r2SCAN ΔSCF on HSE06 geometries predicts that an O atom (bonded to 4 Hf at 2.11 to 2.83 Å; 4.6 Å from the defect's centre; 5.9 Å into the amorphous HfO2 from the interface) at an O vacancy (charge +2; 5.1 Å into the amorphous HfO2 from the interface) in a stack of a-HfO2/a-Al2O3 stack (remark: atoms' shifts narrowly missed their lab check; one small model of the interface; includes a wider rearrangement of the stack) has a ΔBE(O 1s) vs. the interior mean of defect-free amorphous HfO2 of -0.02 eV.

r2SCAN ΔSCF on HSE06 geometries gives an O atom (bonded to 2 Si at 1.64 to 1.65 Å with an angle of 157°; 3.5 Å from the defect's centre; 1.8 Å into the amorphous SiO2 from the interface) at a Ge dangling bond (backed by two Ge and one Si) (charge 0; spin moment 1 μB; 0.5 Å into the Si0.25Ge0.75 from the interface) in a stack of SiO2 on relaxed Si0.25Ge0.75(001) (remark: atoms' shifts narrowly missed their lab check; one small model of the interface; the alloy is an ordered stand-in; the mean of any spin-split line) an O 1s core-level shift (CLS) referenced to the same atom in the defect-free cell of -0.05 eV.

LAK ΔSCF on r2SCAN geometries gives an O atom (of a hydroxyl; neighbours Zn at 2.07 Å (which has 5 O), In at 2.25 Å (6 O), In at 2.31 Å (6 O); H at 0.969 Å; 0.97 Å from the defect) at interstitial H (charge -1; as a hydroxyl; nearest metals Zn at 2.4 Å, In at 2.5 Å, Zn at 2.7 Å, In at 2.8 Å and In at 3.0 Å) in amorphous In-Ga-Zn oxide (In:Ga:Zn = 4:1:1) (remark: a learned potential made the glass; it may ionize in a larger cell; metals trap two of the electrons, and in HSE06 such forms are almost never as stable as charge +1; without the cell's charged background, about 0.2 eV higher per unit of positive charge) an O 1s core-level binding energy shift relative to the O average in the defect-free film of 1.31 eV.

r2SCAN ΔSCF predicts that an O atom (of a hydroxyl; neighbours Zn at 2.05 Å (which has 4 O), Zn at 2.13 Å (4 O), In at 2.29 Å (6 O); H at 0.967 Å; 0.97 Å from the defect) at interstitial H (charge -1; as a hydroxyl; nearest metals Zn at 2.5 Å, Zn at 2.6 Å, In at 2.8 Å, Ga at 3.0 Å and In at 3.2 Å) in amorphous In-Ga-Zn-O (In:Ga:Zn = 2:1:3) (remark: a learned potential made the glass; it may ionize in a larger cell; metals trap two of the electrons, and in HSE06 such forms are almost never as stable as charge +1; includes a lasting rearrangement of the glass; without the cell's charged background, about 0.2 eV higher per unit of positive charge) has an O 1s core-level binding energy shift relative to the O average in the defect-free film of 1.65 eV.

PBEsol ΔSCF on r2SCAN geometries predicts that a vacant O site complexed with W replacing Hf (VO–WHf) in HfO4Zr in Pc (polar orthorhombic phase, Hf and Zr in alternate (001) planes, charge -2, on the O site with 2 Zr at 2.04 to 2.16 Å and 1 Hf at 2.13 Å, atom: O with 1 W at 2.04 Å, 1 Zr at 2.10 Å and 1 Hf at 2.13 Å, 2.0 Å from the defect) (remark: such values missed their lab check) has an oxygen 1s core-electron binding energy minus its value at the same site in the defect-free lattice of -0.30 eV and an O 1s core-level binding energy shift relative to the average over O sites in the perfect crystal of -0.53 eV.

r2SCAN ΔSCF on r2SCAN+rVV10 geometries predicts that an O atom (in C5CrO5; bonded to C) of the adsorbed product of the step Cr(CO)6 → Cr(CO)5* + CO on silanol-terminated SiO2 (α-cristobalite, (101) face) with 4.9 single ≡Si–OH sites per nm² (surface coverage 0.61 nm⁻²) (remark: not checked against measurements; the product may have lower forms) has an EB(O 1s) − EB(O 1s, O bonded to C in Cr(CO)6 gas) of -1.66 eV, an initial-state term of ΔEB(O 1s) relative to O attached to C in Cr(CO)6 gas of -1.13 eV and an O 1s core-level shift minus its initial-state part, relative to O bonded to C in gas-phase Cr(CO)6 of -0.53 eV.

HSE06 ΔSCF on r2SCAN+rVV10 geometries predicts that an O atom (in C2H3O2; bonded to C, and to In of the surface; one of 2 alike) of the adsorbed product of the step OH* + AcOH → OAc* + H2O on hydroxylated bixbyite In2O3(111), with 3.4 bridging OH per nm² (coverage 0.56 per nm²) (remark: not checked against measurements; the product may have lower forms) has an EB(O 1s) − EB(O 1s, O bonded to C in AcOH gas) of -2.10 eV.

HSE06 ΔSCF on r2SCAN geometries gives Ir replacing Zr (IrZr) in monoclinic O2Zr (charge -3, atom: O with 1 Ir at 2.07 Å and 3 Zr at 2.11 to 2.25 Å, 2.1 Å from the defect) (remark: such values missed their lab check) an oxygen 1s core-electron binding energy minus its value at the same site in the defect-free lattice of -0.59 eV and an O 1s core-level binding energy shift relative to the average over O sites in the perfect crystal of -0.34 eV.